## gadolinium zirconium oxide GdZrO₄ in C2/m
r²SCAN+rVV10 results
maximum local magnetic moment: 6.82 Bohr magnetons
magnetization: 0.00 T
energy of the lowest non-ferromagnetic order relative to the ferromagnetic state: -2 meV per magnetic atom

## La5YGe4 in Cc
r2SCAN results
remark: the magnetic order is undecided
maximum local magnetic moment: 0.10 Bohr magnetons
magnetization: 0.00 T
Fermi-level spin polarization magnitude: 4 %